DFT results

vdW-DF2 gives a Pb atom occupying an Al lattice site (Pb_{Al}) in trigonal Al2NbTi5C4 in P-3m1, No. 164 (25% Pb-doped) a DOS near E_F (about ±0.4 eV) of 0.392 states/eV per atom.
DFT-r2SCAN gives neutral Pd on the Ti site (Pd_{Ti}) in tetragonal Pd3TiSr2As4 in P-4m2, No. 115 (relative to the pure elements, supercell of 40 atoms) an energy of formation of 0.64 eV.
AM05 predicts that orthorhombic Au3Ba6As2P in Immm, No. 71 has a calculated band gap of 0.50 eV.
SevenNet-0 (machine-learned potential) gives orthorhombic Cu2Co5 in Immm, No. 71 a V/N of 11.1 Å3/atom.
DFT-HSE06 predicts that a (100) slab of orthorhombic ordered InAs0.4Sb0.6 in Imm2, No. 44 (9.0 Å thick film) has an electron affinity χ of 3.71 eV.
DFT-HSE06 predicts that neutral interstitial H (H_{i}) in monoclinic Al3GaSc4N8 in Cm, No. 8 (32-atom simulation cell) has a calculated width of the largest electronic gap close to E_F of 3.167 eV and a calculated HOMO-LUMO gap of 0.000 eV.
DFT-HSE06 predicts that a (100) slab of tetragonal VNbO5 in P4/nmm, No. 129 (13.5 Å thick film) has a calculated band gap of 3.36 eV.
DFT-HSE06 predicts that a (11-20) slab of trigonal PtCo2Te6 in P-31m, No. 162 (13.4 Å thick film) has a DOS near E_F (about ±0.2 eV) of 0.526 states/eV per atom.
DFT-PBEsol gives YbTl3 in Pm-3m (remark: doubtful: two programs disagree under PBEsol) a formation enthalpy of -0.33 eV atom⁻¹. When YbTl3 (Pm-3m) is measured, the formation enthalpy is -26.21 kcal/mol (AuCu3 type, 298 K, DTA).
AM05 predicts that monoclinic Ta2Zr4SiC4 in C2/m, No. 12 has a DOS near E_F (about ±0.4 eV) of 0.332 states/eV per atom.
DFT-HSE06 predicts that a neutral Ga interstitial in Ni6ZnGa8 in R-3 (30-atom cell) has a DOS near E_F (about ±0.4 eV) of 0.215 states/eV per atom.
DFT-HSE06 predicts that monoclinic Sn2Ni3Sb2 in Cm, No. 8 (remark: doubtful: it includes the strain energy of another functional's geometry) has a formation enthalpy of -0.25 eV atom⁻¹.
MACE-MPA-0 (machine-learned potential) predicts that tetragonal PdFeNb2 in P4/mmm, No. 123 has a min. optical phonon freq. at Γ (imag. as negative) of 73.65 cm⁻¹.
TM gives a neutral Se vacancy (V_{Se}) (site 1 of 2) in monoclinic Sn5Se4 in P21/c, No. 14 (supercell size: 36 atoms, chemical potential limit: Sn-rich) (remark: doubtful: it includes the strain energy of another functional's geometry) an energy of formation of 0.71 eV.
PET-OMat-S (machine-learned potential) gives orthorhombic NiLi2Co6Zr6 in Immm, No. 71 an aggregate shear-wave velocity V_S of 1.949 km s⁻¹ and a Debye temperature from elastic wave velocities of 263.1 K.
BEEF-vdW gives a (110) slab of tetragonal MoTiC in I41md, No. 109 (4.5 Å thick film) a work function φ of 3.74 eV.
DFT-HSE06 predicts that tetragonal Ti2HfC3 in I4/mmm, No. 139 has a calculated band gap of 0.00 eV.
rSCAN gives P substituting for Ge (site 2 of 3) in Sn2Ge3Si7 in Pm (1 in 6) (remark: doubtful: it includes the strain energy of another functional's geometry) a substitution energy E_sub of 0.57 eV.
DFT-HSE06 predicts that a neutral Zr-on-Nb antisite in ZrNbN2 in P63mc (32-atom cell) has a DOS near E_F (about ±0.4 eV) of 0.306 states/eV per atom.
AM05 gives a neutral Bi self-interstitial (Bi_{i}) in trigonal BiRu2O6 in P-31m, No. 162 (relative to the pure elements, supercell of 27 atoms) (remark: doubtful: it includes the strain energy of another functional's geometry) an energy of formation of 2.25 eV.
DFT-PBEsol predicts that orthorhombic CuScCaS3 in Cmcm, No. 63 has a calculated width of the largest electronic gap close to E_F of 0.814 eV and a calculated HOMO-LUMO gap of 0.814 eV.
r2SCAN+D3(BJ) predicts that a Sr atom occupying an Y lattice site (Sr_{Y}) in monoclinic YBa2B2O6Cl in P21/m, No. 11 (1/4 substitution) has a total spin magnetic moment of the cell of 0.999 Bohr magnetons and a highest spin moment of any atom of 0.067 Bohr magnetons.
PBEsol+SOC gives cubic Co4TaZr in F-43m, No. 216 (remark: doubtful: the average over energy may be far from the value at the Fermi level itself, and can even change the other way) a DOS near E_F (about ±0.4 eV) of 1.339 states/eV per atom.
N12 gives orthorhombic Co6NbTi5 in Immm, No. 71 (remark: doubtful: it includes the strain energy of another functional's geometry) a formation enthalpy of -0.35 eV atom⁻¹.